crystal  symmetry  system  theory  result
AuMn6N2Zn  P4/mmm  -  PBE  average DOS within approximately ±0.2 eV of the Fermi level 0.733 states/eV per atom; spin polarization near EF -7.72 %; maximum local spin moment 2.643 Bohr magnetons
CdPbSe2  P4mm  -  LDA  average DOS within approximately ±0.2 eV of the Fermi level 0.170 states/eV per atom; average band velocity magnitude at EF 5.941 10⁵ m/s
CuIn  P4/mmm  started as P4/mmm  r2SCAN  average DOS within approximately ±0.2 eV of the Fermi level 0.325 states/eV per atom; average band velocity magnitude at EF 11.52 10⁵ m/s
HfMoS3Te  P3m1  +1% biaxial strain in the (0001) plane  optB88-vdW  average DOS within approximately ±0.2 eV of the Fermi level 0.247 states/eV per atom